First-principles data

HSE06 run on Mn₂Ta₂O₇ [Fd3̄m, #227], ferromagnetic finished: net magnetization = 0.91 μB/atom